Simulation summary

Compound	Space group	Case	Method	Remark	Result
aqueous conversion of [Ce(OH)3(H2O)4]⁺ (pentagonal bipyramidal, singlet) to [Ce(OH)3(H2O)3]⁺ (octahedral, singlet)	-	balanced with H2O(l)	r²SCAN-D4/SMD//B3LYP-D4 with no outer waters	not checked against measurements	ΔG° at 25 °C 2.1 kJ/mol
isolated neutral Ag–Bi atom pair	-	lowest electronic state found, relative to the separated-atom limit	scalar-relativistic Hartree-Fock	not checked against measurements; lacks spin-orbit coupling, which matters here	two-body interaction energy at 1.2 Å separation 147.5 eV; two-body interaction energy at 1.3 Å separation 96.03 eV; two-body interaction energy at 1.4 Å separation 62.93 eV; two-body interaction energy at 1.5 Å separation 41.42 eV; two-body interaction energy at 1.6 Å separation 27.22 eV; two-body interaction energy at 1.8 Å separation 11.74 eV
pristine In–O bond near the a-SiO2/a-InGaZnO4 interface (structural model 2)	-	0.4 Å into the amorphous SiO2 from interface 1, total charge 0, reaction: In-O + H2O → In-OH + H-O	r²SCAN+rVV10	one path at one site in one model; the bonds that change differ from those named; an end point may not be fully relaxed; the path dips below its end; the start differs between HSE06 and r2SCAN; not checked against measurements	ΔE_rxn 1.33 eV
F on O's site in amorphous In-Zn oxide (In:Zn = 2:1)	-	at an O site originally bonded to In at 2.04 Å, In at 2.05 Å, In at 2.11 Å, Fermi level at the conduction band minimum, against ½F2 and ½O2	r2SCAN	a learned potential made the glass; not checked against measurements; one site in one model	energy of formation for charge state +1 -1.71 eV
rearranged OH-terminated amorphous Al2O3 after adsorption of 7.2 HF/nm²	-	reaction HF(g) → HF(surface, split or whole), periodic surface cell, 1.11 nm² in area	RPBE//r²SCAN+rVV10	not checked against measurements; a rebuilt layer, which a real surface needn't reach; one patch of a glass that a learned potential made	average ΔE of reaction over the coverage range from zero to the present coverage -0.88 eV; mean reaction energy between 5.4 nm⁻² and this coverage -1.30 eV
hydroxylated monoclinic ZrO2(-111), with 4.5 bridging OH per nm²	-	reaction [C2H5O]* + MoO2Cl2 → Cl* + [C2H5O]MoO2Cl at a full inhibitor layer of ethanol (bound by EtOH + OH* → C2H5O* + H2O; 4.5 per nm²), 1.33 nm² cell, gas at 10 Pa	transition-state theory on optB88-vdW//r²SCAN+rVV10	not checked against measurements; no saddle was found; other bonds change too; the products lie above the transition state; with estimated vibrations	log10 of the net rate per site in s⁻¹ at 250 °C, ignoring competing reactions 3.2; log10 of the net rate per site in s⁻¹ at 400 °C, ignoring competing reactions 4.0; log10 of the net rate per site in s⁻¹ at 550 °C, ignoring competing reactions 4.0
AlN	-	diffusion of interstitial S, path: the lowest for long-range travel, charge 0	HSE06	not checked against measurements	migration energy 1.38 eV; migration volume (positive if pressure raises the barrier) 0.6 Å3; dE_m/dε for in-plane biaxial strain, (001) plane (ε > 0 in tension) -59 meV/%; minimum strain derivative of the migration barrier over orientations, uniaxial stress along [100] (tensile strain positive) -66 meV/%; maximum strain derivative of the migration barrier over orientations, uniaxial stress along [100] (tensile strain positive) 70 meV/%
isolated neutral O–Ar atom pair	-	lowest electronic state found, relative to the separated-atom limit	scalar-relativistic ωB97M-V	not checked against measurements	two-body interaction energy at 0.35 Å separation 958.2 eV; two-body interaction energy at 0.4 Å separation 694.0 eV; two-body interaction energy at 0.45 Å separation 521.2 eV; two-body interaction energy at 0.5 Å separation 400.7 eV; two-body interaction energy at 0.6 Å separation 234.7 eV; two-body interaction energy at 0.7 Å separation 132.0 eV
amorphous CaMgSi2O6	-	reaction Mg-O + H2O → Mg-OH + H-O of one molecule with one Mg-O bond, lowest found in a search over such bonds	r²SCAN on r²SCAN+rVV10 geometries	the same calculation in r2SCAN+rVV10 missed its lab check on reaction energies; a learned potential made the glass; the search is unsure in glasses with a metal; the attacked bond doesn't fully break; includes a lasting rearrangement of the glass	reaction energy relative to the gas-phase molecule and the pristine glass (negative = exothermic) -0.96 eV
TiSi2	Cmcm	unsupported (001) film with a thickness of 0.53 nm, made, 3 atomic layers thick, [1-10] transport direction, T = 300 K	PBEsol on rescaled r²SCAN geometries	not checked against measurements	ballistic conductance per unit width at E − EF = -0.2 eV 4.58 G₀/nm; ballistic conductance per unit width at E − EF = -0.1 eV 4.58 G₀/nm; ballistic conductance per unit width at E − EF = +0.1 eV 4.69 G₀/nm; ballistic conductance per unit width at E − EF = +0.2 eV 4.76 G₀/nm
bare Mo(110) slab	-	reaction [C2H5O]* + Hf(NMe2)4 → NMe2* + [C2H5O]Hf(NMe2)3 (Hf(NMe2)4 = tetrakis(dimethylamido)hafnium) at a full inhibitor layer of ethanol (bound by EtOH → C2H5O* + ½ H2; 5.9 per nm²), less one molecule per cell,, 1.54 nm² of surface per supercell	optB88-vdW//r²SCAN+rVV10	not checked against measurements; the reference layer relaxed to a lower form; the separated products may be too high	overall reaction energy, separated reactants to separated products 0.42 eV
CH3C(O)CHCHCHCH adsorbed on Rh(111)	-	-	optB88-vdW//rev-vdW-DF2	the same calculation in rev-vdW-DF2 missed its lab check	reaction energy to form it from the gases CH4, H2O and H2 4.84 eV
bare W(110) slab	-	(cyclopentadienyl)tris(dimethylamido)hafnium adsorbed on a full inhibitor layer of pyrrole (bound by pyrrole → C4H4N* + ½ H2; 4.7 per nm²), 1.48 nm² of surface per supercell	r²SCAN+rVV10	-	smallest separation between an C atom of the molecule and an H atom of an inhibitor 2.42 Å; z-position of the precursor Hf relative to the top heavy atom of the undisturbed layer 2.0 Å; net Bader charge of the adsorbed molecule -0.01 e
amorphous indium zinc oxide with an atomic In:Zn ratio of 1:2	-	In atom (neighbours O at 2.03, 2.08 and 2.13 Å; nearest metal Zn at 2.66 Å; 3.22 Å from the defect) with the most spin in its sphere at an O vacancy holding one H (charge 0; as H on metal; the missing O was bonded to 3 Zn; nearest metals Zn at 1.6 Å, Zn at 1.7 Å, Zn at 2.8 Å, Zn at 3.1 Å and In at 3.2 Å)	HSE06 on r²SCAN geometries	a learned potential made the glass; this form is never the stable one in HSE06	s-projected atomic spin population (PAW sphere) 0.077 electrons; α minus β p-electron population in the atom's PAW sphere 0.086 electrons; d-orbital spin population in the atom's PAW sphere 0.015 electrons
bare a-InGaZnO4	-	reaction MoO2Cl2 → MoO2Cl* + Cl* (dissociative adsorption), simulation box cross-sectional area: 1.16 nm2	r²SCAN+rVV10	one patch of a glass that a learned potential made	change in the cell's outward dipole (with the products adsorbed, from the surface before the step) -0.51 e Å
NbN	P-6m2	vacancy-mediated migration of Ru, on the N sublattice, in a pair with one N vacancy	r2SCAN	-	QTAIM (Bader) net atomic charge of Ru at the saddle point -1.23 e; local magnetic moment on Ru in the transition state 0.04 μ_B; relaxation volume ΔV_rel at the transition state 17.0 Å3; minimum Ru-Nb distance at the transition state 2.28 Å; minimum Ru-N distance at the transition state 2.30 Å